DFT results

When TiV6Mn2 [C2/m] is calculated with r²SCAN, the shortest distance between two atoms is 2.426 Å.